First-principles data

With vdW-DF-C09, we obtain for the (110) surface of Ru2RhNi2Al5 (P4mm) (4.2 Å film) (remark: doubtful: it includes the strain energy of another functional's geometry) a specific surface energy of 2.58 J m⁻².

Calculations on the MnP-type ZrTe(110) surface (slab thickness = 8.3 Å) with r2SCAN yield a specific surface energy of 1.15 J m⁻².

With PBEsol, we obtain for the monoclinic LiCdInSe3(010) surface (Cm) (slab thickness = 4.2 Å) a specific surface energy of 0.32 J m⁻².

With LDA, we obtain for the B20 PdAl(110) surface (slab thickness = 13.7 Å) (remark: doubtful: it includes the strain energy of another functional's geometry) a specific surface energy of 2.01 J m⁻².